Calculated properties

ZrHfPt [P4/nmm], fixed ZrTiPt cell
functional: HSE06
remark: doubtful
density of states within about 0.2 eV of the Fermi level: 0.368 states/eV per atom

InAl3N3As [R3m], -0.75% isotropic strain within the (0001) plane
functional: optB86b-vdW
density of states within about 0.2 eV of the Fermi level: 0.148 states/eV per atom